Relaxed structures from a DFT study of these cases:
- an In dangling bond (backed by two P and one O) with Si in place of the In near the interface of Al2O3 on In-terminated InP(001)
- an In dangling bond (backed by two P and one O) near the interface of Al2O3 on In-terminated InP(001)

They can include metastable forms and reference structures, such as a clean host or a free molecule. Learned potentials proposed many of the starting structures, and made any amorphous part.

A periodic cell (Al58HIn55O98P48Si, charge -2), relaxed in r2SCAN:
261
Lattice="11.8136 0 0 0 11.8136 0 0.3338 0.4991 31.6408" pbc="T T T"
In 6.454 5.692 0.007
In 0.493 0.136 0.072
In 8.98 3.031 0.129
O 7.86 10.848 0.096
In 2.754 3.279 0.208
In 11.506 6.27 0.157
In 6.037 0.045 0.404
In 8.893 9.216 0.865
In 2.923 9.085 1.005
P 4.506 4.736 1.529
P 7.4 1.767 1.684
P 10.275 4.626 1.68
P 1.532 1.704 1.816
P 1.349 7.394 1.828
P 7.301 7.471 1.751
P 10.623 10.757 1.831
P 4.545 10.633 2.034
In 5.882 3.261 3.131
In 8.95 0.285 3.181
In 11.802 3.179 3.179
In 3.053 6.051 3.204
In 8.834 6.074 3.237
In 11.837 9.092 3.294
In 2.955 0.311 3.381
In 5.964 8.968 3.356
P 10.352 1.746 4.729
P 4.527 1.759 4.721
P 1.536 4.596 4.663
P 7.369 4.62 4.721
P 10.349 7.556 4.69
P 7.496 10.542 4.657
P 4.41 7.558 4.765
P 1.534 10.532 4.773
In 5.984 0.19 6.144
In 11.873 6.092 6.146
In 11.825 0.221 6.19
In 2.989 3.16 6.207
In 8.865 3.172 6.22
In 5.93 6.098 6.227
In 8.912 9.056 6.189
In 2.987 9.069 6.263
P 10.389 4.641 7.643
P 1.515 1.674 7.662
P 7.415 1.651 7.661
P 4.455 4.62 7.684
P 1.497 7.561 7.663
P 7.42 7.596 7.66
P 10.371 10.531 7.659
P 4.506 10.555 7.657
In 3.005 0.201 9.148
In 8.916 6.115 9.136
In 11.832 9.038 9.144
In 8.885 0.176 9.156
In 5.937 3.125 9.15
In 11.844 3.15 9.151
In 2.977 6.094 9.156
In 5.949 9.064 9.169
P 4.465 1.672 10.633
P 10.364 1.659 10.594
P 1.494 4.641 10.622
P 7.446 4.608 10.566
P 4.48 7.545 10.602
P 10.382 7.563 10.634
P 1.508 10.52 10.573
P 7.429 10.517 10.645
In 2.959 9.013 12.045
In 5.975 0.22 12.135
In 2.976 3.166 12.107
In 8.911 3.156 12.092
In 5.978 6.059 12.086
In 8.888 9.011 12.14
In 11.823 11.965 12.079
In 11.845 6.09 12.162
P 1.425 1.709 13.492
P 4.451 10.472 13.451
P 7.452 1.728 13.576
P 4.507 4.599 13.56
P 10.381 4.587 13.614
P 7.476 7.455 13.588
P 1.506 7.599 13.608
P 10.355 10.507 13.572
In 2.978 12.029 14.832
In 6.016 9.081 14.928
In 3.049 6.099 15.013
In 11.8 3.078 15.143
In 11.747 9.001 15.118
In 8.922 12.049 15.081
In 5.958 3.146 15.153
In 8.899 5.966 15.19
P 4.593 1.363 16.344
P 1.413 10.687 16.357
P 7.276 10.677 16.369
P 1.626 4.566 16.451
P 4.591 7.554 16.463
P 10.34 1.672 16.707
P 10.432 7.41 16.703
P 7.554 4.428 16.766
In 3.062 2.797 17.616
In 2.89 9.028 17.552
In 8.763 9.107 17.575
In 6.368 6.366 17.939
In 0.338 0.398 18.173
In 0.402 5.975 18.173
Si 9.319 3.174 18.346
O 1.399 7.777 18.381
In 6.082 0.491 18.585
O 7.225 8.1 18.614
O 1.423 2.088 18.749
O 4.396 3.28 19.14
O 8.536 2.099 19.257
O 2.416 10.053 19.34
O 8.509 10.236 19.409
O 3.426 5.998 19.672
O 4.017 0.639 19.833
Al 1.1 8.724 19.83
O 0.655 4.7 19.884
Al 6.96 9.306 19.914
O 5.342 9.989 19.937
Al 4.604 4.787 19.974
O 6.095 5.776 19.978
O 11.234 9.341 19.97
O 11.506 11.79 20.098
Al 1.071 2.999 20.203
Al 10.012 10.702 20.312
Al 3.772 10.767 20.296
Al 4.292 2.195 20.707
O 11.84 7.16 20.769
Al 8.066 1.576 20.924
O 6.296 2.208 21.031
O 11.39 2.529 21.024
Al 3.118 6.823 21.134
O 2.29 8.329 21.144
O 2.536 2.979 21.208
O 9.541 0.518 21.348
Al 0.459 5.617 21.37
O 7.141 8.245 21.396
Al 6.187 6.722 21.516
O 4.732 3.997 21.575
Al 10.876 8.454 21.57
O 9.507 9.714 21.728
Al 11.364 0.822 21.751
O 8.536 3.171 21.807
O 3.092 10.683 22.034
Al 6.673 3.705 22.093
O 2.122 5.671 22.13
O 7.328 12.009 22.089
Al 10.268 3.34 22.168
O 4.543 6.924 22.166
O 4.272 1.251 22.352
O 10.924 4.989 22.368
O 1.205 0.954 22.543
Al 3.047 4.088 22.57
O 6.892 5.465 22.56
Al 2.123 9.278 22.646
Al 5.961 1.092 22.732
O 9.786 7.466 22.651
Al 8.379 8.641 22.708
O 0.299 9.165 22.683
Al 2.84 0.397 22.948
Al 8.937 11.519 22.977
O 10.828 11.558 23.274
O 10.957 2.414 23.504
O 6.456 2.692 23.532
Al 10.213 6.079 23.629
O 1.589 3.754 23.768
O 2.845 8.117 23.818
O 4.115 4.763 23.864
Al 3.787 6.578 23.945
O 8.459 10.035 23.921
Al 0.985 2.078 23.952
Al 11.751 10.295 24.019
O 8.784 1.136 24.141
O 7.548 7.737 24.058
Al 7.205 6.032 24.24
O 1.734 10.336 24.321
O 6.112 0.446 24.545
O 2.749 1.259 24.526
O 8.915 5.231 24.453
O 11.68 6.402 24.598
Al 7.277 1.761 24.756
Al 1.138 5.123 24.862
O 5.255 6.833 24.895
Al 10.248 1.642 25.071
Al 2.356 8.976 25.285
Al 8.122 8.981 25.321
O 12.033 1.435 25.417
Al 4.997 4.607 25.38
O 6.747 4.782 25.414
O 2.575 5.955 25.403
O 10.949 9.585 25.427
O 6.307 9.581 25.618
O 9.401 7.618 25.781
Al 8.466 4.138 25.889
Al 11.321 7.788 25.887
Al 3.66 1.423 26.03
O 10.144 3.315 26.002
Al 6.044 11.276 26.015
O 4.569 2.999 26.121
Al 5.366 8.169 26.065
O 7.751 2.508 26.231
O 1.201 8.317 26.424
O 3.691 8.747 26.403
O 9.696 0.476 26.487
O 0.992 4.293 26.451
O 4.537 11.841 26.72
O 8.55 9.738 26.933
Al 10.226 10.533 26.888
Al 0.734 0.973 26.988
O 4.473 5.34 27.029
Al 2.588 5.09 27.132
Al 11.375 3.582 27.236
O 11.059 6.532 27.198
Al 9.297 6.646 27.241
O 2.37 1.449 27.295
O 6.527 7.469 27.27
O 12.036 11.178 27.251
O 8.608 5.054 27.439
O 6.901 12.087 27.394
Al 8.385 1.297 27.564
Al 2.569 8.077 27.772
Al 4.787 3.652 27.879
O 11.528 1.99 28.052
O 1.905 6.413 28.125
Al 5.524 6.329 28.281
Al 7.639 8.855 28.276
O 3.044 3.795 28.369
O 10.793 9.419 28.424
Al 12.061 6.123 28.548
Al 5.361 12.174 28.504
O 4.865 2.08 28.611
O 4.125 7.543 28.581
O 6.132 4.627 28.654
O 8.823 7.469 28.674
O 6.089 9.69 28.678
O 8.538 2.675 28.753
O 11.637 4.424 28.821
Al 0.392 10.358 28.773
Al 3.048 1.924 28.923
Al 7.86 4.255 28.899
O 1.982 9.521 28.876
O 9.19 12.12 29.025
O 3.669 11.945 29.321
Al 10.643 1.207 29.405
Al 5.158 8.553 29.595
Al 10.006 8.39 29.681
O 11.465 7.104 29.803
O 8.476 9.54 29.79
O 6.107 7.089 29.945
O 11.775 11.7 29.903
Al 3.011 10.509 29.976
Al 8.012 11.21 29.976
O 6.423 12.049 29.997
O 1.734 2.151 30.141
Al 0.552 3.482 30.161
O 8.117 4.829 30.607
O 10.901 2.466 30.719
O 4.158 9.382 30.73
H 4.291 2.947 30.886
O 1.27 4.725 31.189
O 10.368 8.418 31.436
O 2.109 10.849 31.438

A periodic cell (Al58HIn55O98P48Si, charge -1, net moment 1 μB), relaxed in r2SCAN:
261
Lattice="11.8136 0 0 0 11.8136 0 0.3338 0.4991 31.6408" pbc="T T T"
In 6.461 5.712 0.003
In 0.51 0.143 0.065
In 8.995 3.05 0.132
O 7.883 10.855 0.099
In 2.765 3.307 0.212
In 11.51 6.301 0.159
In 6.064 0.059 0.413
In 8.928 9.242 0.89
In 2.944 9.101 1.008
P 4.519 4.766 1.542
P 7.415 1.793 1.693
P 10.289 4.655 1.685
P 1.546 1.728 1.819
P 1.359 7.421 1.84
P 7.318 7.501 1.755
P 10.645 10.796 1.85
P 4.558 10.661 2.037
In 5.905 3.298 3.138
In 8.971 0.329 3.197
In 11.831 3.22 3.18
In 3.073 6.091 3.214
In 8.856 6.114 3.241
In 0.052 9.131 3.306
In 2.981 0.353 3.386
In 5.988 9.01 3.361
P 4.549 1.806 4.738
P 10.373 1.804 4.742
P 1.552 4.645 4.682
P 7.39 4.668 4.732
P 10.367 7.605 4.705
P 7.51 10.596 4.677
P 4.429 7.609 4.776
P 1.556 10.583 4.788
In 6.01 0.255 6.169
In 11.851 0.284 6.192
In 3.017 3.218 6.216
In 8.899 3.242 6.231
In 0.085 6.156 6.162
In 5.957 6.157 6.228
In 8.938 9.118 6.198
In 3.015 9.128 6.272
P 1.536 1.74 7.677
P 7.447 1.733 7.686
P 4.481 4.689 7.698
P 10.412 4.716 7.677
P 1.521 7.633 7.689
P 7.441 7.661 7.673
P 4.52 10.622 7.682
P 10.395 10.605 7.672
In 3.018 0.272 9.164
In 8.931 0.268 9.165
In 5.971 3.215 9.165
In 11.886 3.23 9.163
In 3.012 6.168 9.166
In 8.941 6.206 9.157
In 5.974 9.132 9.173
In 11.862 9.129 9.156
P 10.414 1.746 10.628
P 4.49 1.752 10.637
P 1.541 4.714 10.65
P 7.461 4.715 10.606
P 4.502 7.628 10.63
P 1.513 10.614 10.622
P 7.448 10.615 10.636
P 10.403 7.673 10.659
In 5.988 0.295 12.119
In 11.867 0.274 12.149
In 3.032 3.241 12.125
In 8.953 3.259 12.088
In 5.998 6.168 12.13
In 11.884 6.189 12.145
In 2.973 9.093 12.059
In 8.923 9.162 12.136
P 4.462 10.568 13.471
P 1.524 1.798 13.579
P 7.474 1.809 13.55
P 4.551 4.67 13.615
P 10.425 4.691 13.601
P 7.487 7.64 13.596
P 1.531 7.681 13.626
P 10.333 10.671 13.638
In 3.035 0.263 14.933
In 3.024 6.131 15.039
In 5.982 9.185 14.969
In 6.026 3.184 15.149
In 8.974 6.161 15.103
In 11.767 9.125 15.086
In 8.882 0.407 15.155
In 11.87 3.236 15.155
P 4.626 7.568 16.446
P 1.396 10.776 16.404
P 4.648 1.48 16.459
P 7.235 10.797 16.453
P 1.586 4.72 16.566
P 10.302 1.921 16.72
P 7.657 4.578 16.654
P 10.47 7.554 16.658
In 2.881 9.014 17.458
In 8.767 9.151 17.517
In 3.029 2.94 17.64
Si 9.438 3.724 17.972
In 6.375 6.373 17.957
In 0.206 0.519 18.162
O 1.391 7.82 18.349
In 0.208 6.056 18.372
In 6.002 0.343 18.502
O 7.264 8.092 18.573
O 1.479 2.04 18.762
O 7.729 1.117 19.172
O 4.415 3.258 19.155
O 2.605 10.025 19.309
O 8.596 10.15 19.379
O 3.417 5.961 19.649
Al 1.225 8.867 19.742
O 4.216 0.614 19.767
O 5.549 10.158 19.821
O 0.685 4.589 19.902
Al 7.081 9.258 19.912
Al 4.602 4.766 19.985
O 6.092 5.755 19.965
O 11.361 9.315 20.014
O 11.49 11.766 20.078
Al 1.086 2.909 20.231
Al 10.048 10.634 20.327
Al 3.898 10.761 20.299
O 11.647 6.932 20.639
Al 4.322 2.17 20.739
Al 7.913 1.349 20.891
O 11.373 2.443 20.991
O 6.193 2.125 21.123
Al 3.064 6.753 21.117
O 2.198 8.246 21.107
O 2.553 2.89 21.227
O 9.498 0.419 21.354
Al 0.403 5.487 21.377
O 7.12 8.193 21.381
Al 6.167 6.669 21.527
Al 10.894 8.319 21.517
O 4.712 3.981 21.583
O 8.485 3.03 21.66
O 9.519 9.551 21.654
Al 11.325 0.767 21.781
O 3.111 10.594 21.979
Al 10.206 3.225 22.108
Al 6.673 3.627 22.094
O 2.076 5.609 22.119
O 4.505 6.876 22.137
O 7.264 11.913 22.152
O 4.223 1.129 22.353
O 10.876 4.859 22.38
O 1.19 0.869 22.54
Al 3.028 4.036 22.577
O 6.881 5.399 22.55
O 9.79 7.362 22.648
Al 2.1 9.201 22.614
Al 8.405 8.553 22.692
O 0.283 9.018 22.696
Al 5.911 1.043 22.786
Al 8.9 11.486 23.007
Al 2.802 12.085 22.988
O 10.802 11.454 23.243
O 10.919 2.287 23.443
O 6.452 2.654 23.561
Al 10.195 5.98 23.628
O 1.563 3.69 23.76
O 2.834 8.066 23.79
Al 0.975 2.008 23.94
O 4.093 4.714 23.868
O 8.479 9.96 23.886
Al 3.766 6.527 23.951
O 7.537 7.679 24.036
Al 11.723 10.197 23.986
O 8.758 1.089 24.161
Al 7.187 5.978 24.237
O 1.736 10.3 24.244
O 8.882 5.161 24.447
O 2.73 1.188 24.539
O 6.076 0.417 24.586
O 11.66 6.324 24.592
Al 7.255 1.719 24.791
Al 1.126 5.064 24.863
O 5.242 6.799 24.876
Al 10.228 1.609 25.082
Al 2.35 8.942 25.252
Al 8.114 8.93 25.302
O 12.012 1.409 25.41
Al 4.979 4.553 25.384
O 6.725 4.744 25.426
O 2.558 5.915 25.391
O 10.944 9.535 25.421
O 6.303 9.544 25.596
O 9.385 7.568 25.767
Al 8.45 4.103 25.901
Al 11.309 7.734 25.867
Al 3.648 1.373 26.043
O 10.14 3.288 25.986
Al 5.357 8.135 26.048
Al 6.032 11.227 26.047
O 4.555 2.951 26.127
O 7.748 2.475 26.252
O 1.194 8.283 26.387
O 3.681 8.721 26.372
O 9.685 0.444 26.492
O 0.987 4.25 26.453
O 4.523 11.794 26.745
O 8.539 9.704 26.909
Al 10.22 10.497 26.88
Al 0.717 0.949 26.986
O 4.456 5.304 27.022
Al 2.574 5.059 27.137
Al 11.362 3.559 27.238
O 11.049 6.507 27.198
Al 9.284 6.622 27.244
O 12.031 11.148 27.235
O 2.354 1.417 27.301
O 6.516 7.439 27.255
O 8.604 5.025 27.443
O 6.895 12.057 27.409
Al 8.38 1.268 27.584
Al 2.555 8.056 27.751
Al 4.776 3.62 27.887
O 11.512 1.967 28.048
O 1.888 6.394 28.114
Al 5.512 6.304 28.271
Al 7.621 8.84 28.261
O 3.033 3.767 28.373
O 10.776 9.409 28.421
Al 5.349 12.14 28.522
O 4.855 2.05 28.622
Al 12.047 6.107 28.554
O 4.112 7.521 28.557
O 6.058 9.672 28.643
O 6.122 4.604 28.651
O 8.808 7.455 28.67
O 8.533 2.656 28.766
O 11.633 4.404 28.821
Al 0.379 10.344 28.769
Al 3.037 1.896 28.927
Al 7.851 4.236 28.908
O 1.967 9.497 28.863
O 9.188 12.105 29.035
O 3.653 11.923 29.333
Al 10.639 1.198 29.416
Al 5.139 8.536 29.576
Al 9.985 8.386 29.678
O 11.437 7.087 29.805
O 8.447 9.525 29.777
O 6.092 7.076 29.933
O 11.776 11.69 29.899
Al 2.991 10.483 29.973
Al 8.013 11.196 29.986
O 6.416 12.018 30.012
O 1.729 2.137 30.15
Al 0.558 3.479 30.167
O 8.113 4.83 30.609
O 10.905 2.463 30.727
O 4.144 9.358 30.722
H 4.302 2.989 30.883
O 1.276 4.73 31.184
O 10.381 8.454 31.427
O 2.1 10.835 31.44

A periodic cell (Al58HIn55O98P48Si, charge +1, net moment 1 μB), relaxed in r2SCAN:
261
Lattice="11.8136 0 0 0 11.8136 0 0.3338 0.4991 31.6408" pbc="T T T"
In 6.454 5.718 -0.002
In 0.506 0.14 0.066
In 8.986 3.053 0.146
O 7.9 10.855 0.098
In 2.756 3.311 0.218
In 11.495 6.301 0.162
In 6.067 0.037 0.418
In 8.925 9.236 0.909
In 2.936 9.089 0.998
P 4.519 4.755 1.548
P 7.411 1.776 1.701
P 10.286 4.648 1.697
P 1.543 1.718 1.823
P 1.354 7.409 1.843
P 7.315 7.489 1.769
P 10.648 10.783 1.865
P 4.554 10.64 2.039
In 5.896 3.276 3.143
In 8.964 0.309 3.205
In 11.82 3.199 3.189
In 3.063 6.073 3.217
In 8.846 6.091 3.256
In 0.048 9.109 3.317
In 2.974 0.331 3.386
In 5.975 8.989 3.372
P 1.545 4.622 4.695
P 10.363 7.579 4.723
P 7.502 10.571 4.694
P 4.542 1.779 4.751
P 10.366 1.776 4.761
P 7.382 4.637 4.751
P 4.42 7.581 4.794
P 1.554 10.559 4.804
In 5.999 0.224 6.179
In 11.841 0.249 6.2
In 3.005 3.187 6.221
In 8.881 3.201 6.245
In 0.076 6.124 6.175
In 5.944 6.122 6.237
In 8.928 9.085 6.205
In 3.005 9.097 6.285
P 1.528 1.703 7.696
P 7.432 1.69 7.725
P 4.469 4.651 7.721
P 10.402 4.673 7.696
P 1.515 7.598 7.72
P 7.434 7.622 7.692
P 4.514 10.585 7.71
P 10.389 10.564 7.696
In 3.005 0.233 9.172
In 8.915 0.207 9.184
In 5.947 3.174 9.184
In 11.87 3.182 9.17
In 3.002 6.127 9.184
In 8.928 6.157 9.159
In 5.966 9.086 9.183
In 11.849 9.086 9.176
P 7.444 4.676 10.636
P 4.463 1.711 10.681
P 10.402 1.69 10.656
P 1.519 4.669 10.676
P 4.502 7.581 10.666
P 10.396 7.605 10.687
P 7.449 10.537 10.685
P 1.507 10.575 10.655
In 5.976 0.238 12.114
In 2.987 3.199 12.148
In 8.933 3.204 12.08
In 2.967 9.047 12.067
In 11.849 0.216 12.166
In 5.996 6.127 12.16
In 11.873 6.134 12.173
In 8.909 9.05 12.17
P 4.463 10.514 13.501
P 1.456 1.777 13.64
P 7.466 1.755 13.566
P 4.52 4.636 13.641
P 10.392 4.626 13.642
P 7.506 7.528 13.716
P 1.531 7.631 13.656
P 10.353 10.545 13.663
In 3.005 12.036 14.895
In 5.977 9.126 14.99
In 8.893 0.297 15.07
In 5.992 3.14 15.111
In 3.018 6.108 15.067
In 11.771 9.007 15.147
In 11.796 3.209 15.225
In 8.997 6.016 15.236
P 4.599 1.466 16.432
P 1.405 10.732 16.392
P 4.646 7.531 16.494
P 7.283 10.746 16.476
P 1.551 4.706 16.602
P 10.28 1.692 16.782
P 7.572 4.374 16.814
P 10.502 7.433 16.784
In 2.995 9.106 17.474
In 3.022 2.94 17.647
In 8.841 9.121 17.569
In 6.405 6.373 18.002
Si 8.744 2.743 18.14
In 0.336 0.406 18.226
O 1.485 7.97 18.357
In 5.932 12.083 18.375
In 0.508 6.169 18.483
O 7.32 8.099 18.617
O 1.482 2.035 18.775
O 7.878 1.621 18.998
O 4.411 3.329 19.132
O 2.628 10.176 19.305
O 8.574 10.296 19.355
O 4.29 0.675 19.728
O 3.313 5.987 19.669
Al 1.267 9.012 19.745
O 5.582 10.235 19.772
O 0.642 4.597 19.917
Al 7.109 9.306 19.919
O 11.355 9.336 19.948
Al 4.543 4.828 19.994
O 6.028 5.821 19.982
O 11.544 11.77 20.143
Al 1.083 2.922 20.238
Al 10.069 10.674 20.327
Al 3.93 10.844 20.327
O 11.711 6.958 20.626
Al 4.362 2.236 20.713
Al 7.961 1.475 20.935
O 6.254 2.191 21.016
O 11.361 2.477 20.983
Al 3.03 6.813 21.147
O 2.231 8.343 21.088
O 2.565 2.933 21.211
O 9.487 0.478 21.291
Al 0.398 5.504 21.408
O 7.101 8.25 21.381
Al 6.148 6.726 21.549
Al 10.914 8.344 21.485
O 8.515 3.1 21.647
O 4.724 3.995 21.569
O 9.513 9.56 21.595
Al 11.337 0.821 21.815
O 3.153 10.648 21.988
Al 10.229 3.272 22.134
Al 6.639 3.686 22.082
O 2.064 5.645 22.132
O 4.485 6.905 22.133
O 7.268 11.96 22.068
O 4.257 1.166 22.296
O 10.874 4.901 22.404
O 1.212 0.911 22.537
O 6.867 5.44 22.543
Al 3.015 4.066 22.59
O 9.811 7.392 22.614
O 0.292 9.074 22.647
Al 2.114 9.259 22.626
Al 8.417 8.574 22.675
Al 5.921 1.037 22.792
Al 8.901 11.515 22.985
Al 2.829 12.146 22.977
O 10.789 11.462 23.184
O 10.934 2.279 23.421
O 6.458 2.65 23.507
Al 10.181 6.037 23.655
O 1.556 3.72 23.753
O 2.831 8.097 23.781
O 8.48 9.989 23.846
O 4.101 4.735 23.859
Al 1.001 2.03 23.959
Al 3.759 6.553 23.98
O 7.558 7.701 24.009
Al 11.719 10.225 23.968
O 8.762 1.122 24.115
Al 7.158 6.013 24.246
O 1.733 10.327 24.228
O 8.868 5.189 24.435
O 6.103 0.417 24.549
O 2.758 1.236 24.52
O 11.667 6.364 24.586
Al 7.261 1.742 24.775
Al 1.121 5.098 24.868
O 5.267 6.834 24.852
Al 10.226 1.629 25.087
Al 2.351 8.972 25.252
Al 8.123 8.955 25.284
O 12.016 1.402 25.396
Al 4.976 4.544 25.385
O 6.717 4.741 25.401
O 2.562 5.943 25.378
O 10.941 9.562 25.397
O 6.313 9.56 25.567
O 9.398 7.582 25.74
Al 8.454 4.125 25.89
Al 11.317 7.765 25.874
O 10.155 3.313 25.957
Al 6.037 11.237 26.035
Al 3.648 1.386 26.055
O 4.569 2.949 26.116
Al 5.364 8.16 26.05
O 7.763 2.492 26.225
O 0.994 4.266 26.444
O 1.195 8.313 26.381
O 3.686 8.738 26.359
O 9.675 0.459 26.461
O 4.521 11.797 26.713
O 8.543 9.72 26.887
Al 10.22 10.517 26.879
Al 0.71 0.962 26.989
O 4.458 5.311 27.003
Al 2.578 5.071 27.144
Al 11.362 3.582 27.236
O 11.055 6.526 27.19
Al 9.289 6.639 27.23
O 6.528 7.446 27.234
O 12.02 11.161 27.232
O 2.35 1.428 27.294
O 8.608 5.041 27.428
O 6.892 12.079 27.385
Al 8.379 1.28 27.576
Al 2.56 8.073 27.75
Al 4.783 3.627 27.887
O 11.496 1.983 28.031
O 1.889 6.412 28.102
Al 7.623 8.856 28.248
Al 5.524 6.317 28.261
O 3.04 3.776 28.363
O 10.774 9.416 28.409
O 4.123 7.531 28.537
Al 5.356 12.138 28.522
O 4.857 2.05 28.604
O 6.128 4.615 28.635
Al 12.048 6.125 28.555
O 6.047 9.683 28.604
O 8.534 2.67 28.741
O 8.809 7.471 28.651
O 11.639 4.42 28.815
Al 0.376 10.353 28.767
Al 3.037 1.903 28.93
Al 7.857 4.249 28.903
O 1.968 9.51 28.852
O 9.193 12.114 29.011
O 3.657 11.928 29.32
Al 10.637 1.215 29.413
Al 5.144 8.549 29.562
Al 9.98 8.395 29.673
O 11.44 7.105 29.803
O 8.441 9.539 29.756
O 6.101 7.091 29.919
O 11.772 11.702 29.893
Al 2.993 10.491 29.967
Al 8.031 11.209 29.987
O 6.428 12.018 30.006
O 1.717 2.144 30.138
Al 0.55 3.49 30.171
O 8.11 4.832 30.607
O 10.893 2.478 30.719
O 4.147 9.365 30.71
H 4.275 3.002 30.86
O 1.267 4.738 31.189
O 10.358 8.449 31.425
O 2.098 10.835 31.433
